Q: What does r2SCAN give for Sc2PdSe (space group Cmcm, no. 63)?
A: The mean interband ε2 from 800 to 2500 nm is 18.

Task: estimate the r2SCAN result for ScFe2Al10 (space group Cmcm, no. 63).
Answer: mean interband ε2 from 800 to 2500 nm 38

Q: What does r2SCAN give for Y2C (diyttrium carbide) (space group P63/mmc, no. 194)?
A: The mean interband ε2 from 800 to 2500 nm is 10.

Q: What does r2SCAN give for BaRh2Cu (space group R-3m, no. 166)?
A: The mean interband ε2 from 800 to 2500 nm is 34.

Task: estimate the r2SCAN result for ZrPd6Ag (space group P4/mmm, no. 123).
Answer: mean interband ε2 from 800 to 2500 nm 31

Q: What does r2SCAN give for Hf4SiN2 (space group Cmcm, no. 63)?
A: The mean interband ε2 from 800 to 2500 nm is 36.

Q: What does r2SCAN give for PtCd (space group P4/mmm, no. 123)?
A: The mean interband ε2 from 800 to 2500 nm is 11.

Q: What does r2SCAN give for YRuBN (space group P4/nmm)?
A: The mean interband ε2 from 800 to 2500 nm is 24.

Task: estimate the r2SCAN result for CuZn3 (space group Pmmn, no. 59).
Answer: mean interband ε2 from 800 to 2500 nm 3.9

Q: What does r²SCAN+rVV10 give for Y6ZnTe3S2 (space group C2/m)?
A: The mean interband ε2 from 800 to 2500 nm is 17.

Task: estimate the r2SCAN result for La2NiGa3 (space group Cm).
Answer: mean interband ε2 from 800 to 2500 nm 32

Q: What does r2SCAN give for Sr2CaPd2 (space group P4/mbm, no. 127)?
A: The mean interband ε2 from 800 to 2500 nm is 34.

Q: What does r²SCAN+rVV10 give for Y2AsTe (space group P63/mmc, no. 194)?
A: The mean interband ε2 from 800 to 2500 nm is 3.1.

Task: estimate the r2SCAN result for Sc8C3OS3 (space group R-3m).
Answer: mean interband ε2 from 800 to 2500 nm 13

Task: estimate the r2SCAN result for Y3RuIn5 (space group P-62m, no. 189).
Answer: mean interband ε2 from 800 to 2500 nm 26

Q: What does r2SCAN give for TaPd5Au2 (space group I4/mmm, no. 139)?
A: The mean interband ε2 from 800 to 2500 nm is 34.